Computed values

B at the bcc W Σ5 (210)[001] symmetric tilt GB, one solute atom per 0.90 nm²; PBEsol (remark: only its sign in r2SCAN was checked against measurements; may depend strongly on the coverage; the fracture surfaces are metastable); Rice-Wang ΔW_sep per solute, no solute migration to a better surface site after cleavage (< 0 embrittling) 0.61 eV
indium at the coincidence-lattice interface of iridium (111) with the titanium-terminated (111) face of TiN, one solute atom per 1.02 nm², matched at 16:13 surface cells, rotated by 13.9°, TiN strained by 0.8% and 0.8%; RPBE (remark: the same calculation in r2SCAN missed its lab check; an idealized interface, with no sites tried inside the TiN; the conductor would break within itself first); Rice-Wang change in work of separation per solute atom, solute on the Ir fracture surface (negative if embrittling) -1.75 eV
Mn occupying an interfacial Si site in the coincidence-matched Si-terminated CoSi₂(111)/Ru(0001) heterostructure, one solute atom per 0.86 nm², matched at 7:13 surface cells, rotated by 5.2°, Ru strained by 2% and 2%; RPBE (remark: the same calculation in r2SCAN missed its lab check; an idealized interface, with no sites tried inside the Ru; the conductor would break within itself first); Rice-Wang change in work of separation per solute atom, solute on the Ru fracture surface (negative if embrittling) 1.56 eV
W segregant at the Ta-terminated Cu(111)/WC-type TaN(0001) coincidence interface, one solute atom per 0.66 nm², matched at 4:3 surface cells, rotated by 30°, TaN strained by -0.6% and -0.6%; r²SCAN (remark: this method missed its lab check; an idealized interface, with no sites tried inside the TaN; the host has moments that may be an artifact; the conductor would break within itself first); Rice-Wang change in work of separation per solute atom, solute on the TaN fracture surface (negative if embrittling) 0.76 eV; segregation-induced change in W_sep per unit area (solute staying on the TaN fracture surface) 0.18 J m-2
Cl replacing Al at the θ-CuAl₂(001)/WC-type TaN(0001) coincidence interface (Al-terminated CuAl₂, Ta-terminated TaN), one solute atom per 1.08 nm², matched at 3:15 surface cells, rotated by 15°, TaN strained by 0.1% and -3.7%; r²SCAN (remark: this method missed its lab check; an idealized interface, with no sites tried inside the TaN; the fracture surfaces are metastable; the host has moments that may be an artifact; the conductor would break within itself first); Rice-Wang change in work of separation per solute atom, solute on the CuAl₂ fracture surface (negative if embrittling) -2.64 eV; segregation-induced change in W_sep per unit area (solute staying on the CuAl₂ fracture surface) -0.39 J m-2
W substituting for Ti at the coincidence interface of C54 TiSi₂(001) with two sheets of graphene, one solute atom per 0.59 nm², matched at 1:4 surface cells, rotated by 0.1°, graphene strained by -2.8% and -3.4%, with a the shortest axis and c the longest; RPBE+D4 (remark: the same calculation in r2SCAN missed its lab check; an idealized interface, with no sites tried inside the graphene; the fracture surfaces are metastable); Rice-Wang change in work of separation per solute atom, solute on the TiSi₂ fracture surface (negative if embrittling) -0.19 eV
substitutional Mg on W sites at the (112)[11̄0] symmetric tilt grain boundary of C11b-WSi₂, one solute atom per 0.82 nm²; PBEsol (remark: not checked against measurements); Rice-Wang ΔW_sep per solute, most favorable free-surface site on either side of the fracture (< 0 embrittling) -1.61 eV
Sn at the Mo(110)/N-terminated wurtzite AlN(0001̄) coincidence interface, one solute atom per 0.84 nm², matched at 6:5 surface cells, rotated by 19.5°, AlN strained by 1.4% and -0.6%; RPBE (remark: the same calculation in r2SCAN missed its lab check; an idealized interface, with no sites tried inside the AlN); Rice-Wang change in work of separation per solute atom, solute on the Mo fracture surface (negative if embrittling) -2.05 eV
Ni at the coincidence interface of Rh(111) with N-terminated wurtzite AlN(000-1), one solute atom per 0.75 nm², matched at 4:3 surface cells, rotated by 30°, AlN strained by -0.1% and -0.1%; RPBE (remark: the same calculation in r2SCAN missed its lab check; an idealized interface, with no sites tried inside the AlN); Rice-Wang change in work of separation per solute atom, solute on the Rh fracture surface (negative if embrittling) 0.24 eV
Ru on the Co site at the CSL interface between Si-terminated CoSi₂(111) and N-terminated TaN(0001) in the WC structure, one solute atom per 0.86 nm², matched at 7:12 surface cells, rotated by 10.9°, TaN strained by -2.2% and -2.2%; RPBE (remark: the same calculation in r2SCAN missed its lab check; an idealized interface, with no sites tried inside the TaN; a lower structure may exist; the clean interface may be only metastable; the conductor would break within itself first; the fracture surfaces are metastable); Rice-Wang change in work of separation per solute atom, solute on the TaN fracture surface (negative if embrittling) 2.90 eV
phosphorus at the coincidence-lattice interface between the (111) face of Cu and the (0001) face of Ti, one solute atom per 0.66 nm², matched at 4:3 surface cells, rotated by 30°, Ti strained by -0.6% and -0.6%; r²SCAN (remark: this method missed its lab check; an idealized interface, with no sites tried inside the Ti; the conductor would break within itself first); Rice-Wang change in work of separation per solute atom, solute on the Ti fracture surface (negative if embrittling) -1.49 eV; change in work of separation per unit area (solute on the Ti fracture surface) -0.36 J m-2
Zn-for-Al substitution at the Σ5 (310)[001] STGB of θ-CuAl₂, one solute atom per 0.91 nm²; PBEsol (remark: not checked against measurements); Rice-Wang ΔW_sep per solute, most favorable free-surface site on either side of the fracture (< 0 embrittling) -0.11 eV
C substituting for Si at the metastable form of the coincidence interface of Si-terminated NiSi2(111) with N-terminated TiN(111), one solute atom per 0.88 nm², matched at 7:12 surface cells, rotated by 10.9°, TiN strained by -2.8% and -2.8%; RPBE (remark: the same calculation in r2SCAN missed its lab check; an idealized interface, with no sites tried inside the TiN; the clean interface may be only metastable; the conductor would break within itself first; the fracture surfaces are metastable); Rice-Wang change in work of separation per solute atom, solute on the TiN fracture surface (negative if embrittling) -1.26 eV
B substituting for Si at the B20 CoSi(001)/N-terminated TiN(111) coincidence interface, one solute atom per 1.15 nm², matched at 6:15 surface cells, rotated by 0°, TiN strained by 1.5% and -2.4%; RPBE (remark: the same calculation in r2SCAN missed its lab check; an idealized interface, with no sites tried inside the TiN; the host has moments that may be an artifact; the interface was relaxed in a higher electronic state); Rice-Wang change in work of separation per solute atom, solute on the TiN fracture surface (negative if embrittling) -0.22 eV
W substituting for Sc at the coincidence interface of Al3Sc(111) with O-terminated α-quartz SiO2(0001), one solute atom per 0.87 nm², matched at 3:4 surface cells, rotated by 30°, SiO2 strained by 1.7% and 1.7%; RPBE (remark: the same calculation in r2SCAN missed its lab check; an idealized interface, with no sites tried inside the SiO2; the partner has distorted; a lower structure may exist; the conductor would break within itself first; the fracture surfaces are metastable; the bare oxygen-rich face may have a lower form); Rice-Wang change in work of separation per solute atom, solute on the Al₃Sc fracture surface (negative if embrittling) 0.08 eV
N at the coincidence interface of Rh(111) with TiN(001), one solute atom per 1.00 nm², matched at 16:11 surface cells, rotated by 4.3°, TiN strained by 2.4% and -0.8%; RPBE (remark: the same calculation in r2SCAN missed its lab check; an idealized interface, with no sites tried inside the TiN); Rice-Wang change in work of separation per solute atom, solute on the TiN fracture surface (negative if embrittling) 0.33 eV
Bi at the Σ9 (221)[1-10] symmetric tilt grain boundary in bcc Mo, one solute atom per 0.89 nm²; r²SCAN (remark: only its sign was checked against measurements); Rice-Wang ΔW_sep per solute, no solute migration to a better surface site after cleavage (< 0 embrittling) -1.95 eV; change in work of separation per unit area (solute left in its as-cleaved position) -0.35 J m-2
Mg-for-Ni substitution at the coincidence-site-lattice interface of NiAl(110) with O-terminated α-quartz SiO₂(0001), one solute atom per 1.74 nm², matched at 15:8 surface cells, rotated by 30°, SiO2 strained by 2.9% and 0.8%; PBEsol (remark: the same calculation in r2SCAN missed its lab check; an idealized interface, with no sites tried inside the SiO2; the partner has distorted; the conductor would break within itself first; the fracture surfaces are metastable; the bare oxygen-rich face may have a lower form); Rice-Wang change in work of separation per solute atom, solute on the NiAl fracture surface (negative if embrittling) -0.11 eV
platinum impurity at the CSL Σ5 (210)[001] symmetric tilt boundary in fcc copper, one solute atom per 0.86 nm²; PBEsol (remark: only its sign in r2SCAN was checked against measurements); Rice-Wang ΔW_sep per solute, most favorable free-surface site on either side of the fracture (< 0 embrittling) 0.23 eV
Al-site Mn at the commensurate RuAl(110)/TaN(0001) heterointerface, with TaN in the WC structure type and Ta-terminated, one solute atom per 1.51 nm², matched at 6:10 surface cells, rotated by 24.7°, TaN strained by 1.6% and -0.5%; RPBE (remark: the same calculation in r2SCAN missed its lab check; an idealized interface, with no sites tried inside the TaN; the conductor would break within itself first); Rice-Wang change in work of separation per solute atom, solute on the RuAl fracture surface (negative if embrittling) -0.03 eV
Cu replacing Si at the coincidence heterointerface of the tetragonal polymorph of WSi₂, (110) face, and the Ti-terminated (111) face of TiN, one solute atom per 0.71 nm², matched at 4:9 surface cells, rotated by 0.2°, TiN strained by 1.2% and 0.4%; r²SCAN (remark: this method missed its lab check; an idealized interface, with no sites tried inside the TiN; the conductor would break within itself first); Rice-Wang change in work of separation per solute atom, solute on the TiN fracture surface (negative if embrittling) 0.63 eV; segregation-induced change in W_sep per unit area (solute staying on the TiN fracture surface) 0.14 J m-2
Cr at the Ru(0001)/Si-terminated 3C-SiC(111) coincidence interface, one solute atom per 0.76 nm², matched at 4:3 surface cells, rotated by 30°, SiC strained by 1.4% and 1.4%; r²SCAN (remark: this method missed its lab check; an idealized interface, with no sites tried inside the SiC; includes a transfer of charge that parted faces wouldn't have); Rice-Wang change in work of separation per solute atom, solute on the SiC fracture surface (negative if embrittling) 0.31 eV; segregation-induced change in W_sep per unit area (solute staying on the SiC fracture surface) 0.07 J m-2
Zr at the coincidence interface of Rh(111) with Al-terminated α-Al2O3(0001), one solute atom per 0.75 nm², matched at 3:1 surface cells, rotated by 30°, Al2O3 strained by -2.2% and -2.2%; r²SCAN (remark: this method missed its lab check; an idealized interface, with no sites tried inside the Al2O3; the cell's two interfaces act on each other across the thin layer; a lower structure may exist; a lower, rearranged form isn't counted; the host has moments that may be an artifact); Rice-Wang change in work of separation per solute atom, solute on the Rh fracture surface (negative if embrittling) -0.03 eV; change in work of separation per unit area (solute on the Rh fracture surface) -0.01 J m-2
manganese substituted for titanium at the (101) twin boundary in C54-structured TiSi₂, one solute atom per 0.80 nm², with a the shortest axis and c the longest; r²SCAN (remark: not checked against measurements; the host has moments that may be an artifact); Rice-Wang ΔW_sep per solute, most favorable free-surface site on either side of the fracture (< 0 embrittling) -0.80 eV; ΔW_sep per unit area with the solute on its preferred fracture surface, at the most stable site -0.16 J m-2; free-surface segregation energy ΔE_seg^FS in TiSi₂, relative to the solute on a substitutional bulk site, for the most stable site on either fracture surface (negative = segregation favored) -0.87 eV
N solute atom at the [11̄0]-axis Σ11 symmetric tilt CSL boundary on the (113) plane of fcc Ag, one solute atom per 0.70 nm²; r²SCAN (remark: only its sign was checked against measurements); Rice-Wang ΔW_sep per solute, most favorable free-surface site on either side of the fracture (< 0 embrittling) -0.13 eV; ΔW_sep per unit area with the solute on its preferred fracture surface, at the most stable site -0.03 J m-2
Ta occupying an interfacial Si site in the coincidence-matched Si-terminated CoSi₂(111)/β-Si₃N₄(0001) heterostructure, one solute atom per 0.49 nm², matched at 4:1 surface cells, rotated by 0°, Si3N4 strained by -1.2% and -1.2%; PBEsol (remark: the same calculation in r2SCAN missed its lab check; an idealized interface, with no sites tried inside the Si3N4; depends on the coverage, as the cell is narrow; the fracture surfaces are metastable); Rice-Wang change in work of separation per solute atom, solute on the CoSi₂ fracture surface (negative if embrittling) -0.31 eV
Ni replacing Mo at the coincidence heterointerface of the tetragonal polymorph of MoSi₂, (110) face, and the Ti-terminated (111) face of TiN, one solute atom per 0.71 nm², matched at 4:9 surface cells, rotated by 0.1°, TiN strained by 0.9% and 0.6%; PBEsol (remark: the same calculation in r2SCAN missed its lab check; an idealized interface, with no sites tried inside the TiN; the conductor would break within itself first); Rice-Wang change in work of separation per solute atom, solute on the TiN fracture surface (negative if embrittling) 1.91 eV
antimony at the coincidence-lattice interface between the (111) face of Cu and the (0001) face of Ru, one solute atom per 0.72 nm², matched at 13:12 surface cells, rotated by 16.1°, Ru strained by -2.7% and -2.7%; PBEsol (remark: the same calculation in r2SCAN missed its lab check; an idealized interface, with no sites tried inside the Ru; the conductor would break within itself first); Rice-Wang change in work of separation per solute atom, solute on the Ru fracture surface (negative if embrittling) -1.75 eV
Ti dopant at the coincident-lattice interphase boundary between Rh(111) and body-centred cubic Ta(110), one solute atom per 0.75 nm², matched at 6:5 surface cells, rotated by 19.5°, Ta strained by -0.4% and -2.4%; RPBE (remark: the same calculation in r2SCAN missed its lab check; an idealized interface, with no sites tried inside the Ta; the conductor would break within itself first); Rice-Wang change in work of separation per solute atom, solute on the Rh fracture surface (negative if embrittling) -0.42 eV
As substituted at Si sites of the B20 CoSi(001)/Ti(0001) coincidence interface, one solute atom per 1.15 nm², matched at 6:15 surface cells, rotated by 0°, Ti strained by 3.4% and -0.5%; r²SCAN (remark: this method missed its lab check; an idealized interface, with no sites tried inside the Ti; the partner has distorted; r2SCAN probably overstates its magnetism; a lower structure may exist; a lower, rearranged form isn't counted; may not be fully relaxed; the host has moments that may be an artifact; the interface was relaxed in a higher electronic state; the conductor would break within itself first); Rice-Wang change in work of separation per solute atom, solute on the CoSi fracture surface (negative if embrittling) -0.74 eV; segregation-induced change in W_sep per unit area (solute staying on the CoSi fracture surface) -0.10 J m-2
Hf segregant at the Ta-terminated Mo(110)/WC-type TaN(0001) coincidence interface, one solute atom per 1.05 nm², matched at 15:14 surface cells, rotated by 0.4°, TaN strained by 1.4% and -0.7%; RPBE (remark: the same calculation in r2SCAN missed its lab check; an idealized interface, with no sites tried inside the TaN); Rice-Wang change in work of separation per solute atom, solute on the TaN fracture surface (negative if embrittling) 0.56 eV
interstitial F at the Σ9 (221)[1-10] symmetric tilt grain boundary in fluorite CoSi2, one solute atom per 1.27 nm²; r²SCAN (remark: not checked against measurements; the two sides sheared, so it depends on the coverage; the fracture surfaces are metastable); Rice-Wang ΔW_sep per solute, most favorable free-surface site on either side of the fracture (< 0 embrittling) -3.29 eV; ΔW_sep per unit area with the solute on its preferred fracture surface, at the most stable site -0.41 J m-2; free-surface segregation energy from its most stable form, which pushes one Co off its site into an interstice, in bulk CoSi2 (negative if bound) (solute at its most stable site on either fracture surface) -3.67 eV